## zinc blende BiTl
r2SCAN+SOC results
density of states within about 0.2 eV of the Fermi energy: 0.169 states/eV per atom
Fermi-surface average of vF: 6.877 10⁵ m/s

## MoTiTe₄ [Pmn2₁], nanosheet, 1-layer-thick film
r2SCAN+D3(BJ) results
density of states within about 0.2 eV of the Fermi energy: 0.723 states/eV per atom